First-principles data

crystal; space group; functional; remark; result
Li2MgSiTe4; I-42m; r2SCAN+rVV10; -; cell volume per atom 29.9 Å³/atom
CsYMo2O8; P2/c; HSE06; without LO-TO splitting; highest-frequency Γ mode without LO–TO splitting 998 cm^-1